Within DFT-r2SCAN, VS2H (R3m) (remark: doubtful: it includes the strain energy of another functional's geometry) is found to have a formation enthalpy of -0.7 eV/atom. K₂AgAuS₂ (P6̄m2) (ordered P6̄m2 structure with 50% unlike-atom pairs) was studied in PET-OMat-S (machine-learned potential), where its E − E(P6̄m2 order, 0% unlike pairs) equals 4.261 meV atom⁻¹. Within PET-MAD-S 1.6 (machine-learned potential), Ti₂Ta₅ (R3̄m) (+1% [112̄0] uniaxial strain) is found to have an energy relative to the unstrained structure of 0.385 meV atom⁻¹ and a uniaxial stress (tension positive) of 0.655 GPa. SiF₄ (C2/c) (-1% (001) biaxial strain) was studied in HSE06+D3 (remark: doubtful), where its hole conductivity effective mass (directional harmonic mean) equals 7.250 m0. MoNi₄ (R3̄m) was studied in DFT-r2SCAN, where its theoretical density equals 9.347 g/cc, its mean nearest-neighbor separation equals 2.482 angstrom, its lattice parameter a equals 2.568 angstrom, its lattice constant c equals 30.87 angstrom and its average of the 12 shortest interatomic distances from the Ni site equals 2.539 angstrom. Ni2Se (Cmcm) was studied in rVV10, where its average DOS within approximately ±0.2 eV of the Fermi level equals 1.212 states/eV per atom. Na₄In₄As₃P (P1) was studied in sX-LDA, where its computed lowest direct band-gap energy E_dir equals 0.629 eV. Within DFT-PBEsol, Hg₂CdO₃ (Cmc2₁) (remark: doubtful) is found to have a lattice constant c of 5.685 angstrom.